Simulation summary

MgMn2C (P6_3/mmc, hexagonal) by r²SCAN => E_form 0.0 eV/atom
Cu3Cr4Te8 (Imm2, orthorhombic) by r²SCAN => E_form -0.4 eV/atom
Ni2AgZn3 (P4/mmm, tetragonal) by r²SCAN => E_form -0.2 eV/atom
ScGaS3 (Pnma) by r²SCAN => E_form -1.5 eV/atom
Ca4Cu4Si3 (Cmcm, orthorhombic) by r²SCAN => E_form -0.4 eV/atom
ZrRuIrZn (Pmmm, orthorhombic) by r²SCAN => E_form -0.6 eV/atom
Ca2N2S (C2/c, monoclinic) by r²SCAN => E_form -1.3 eV/atom
Mn2FeNi (P4mm, tetragonal) by r²SCAN => E_form -0.1 eV/atom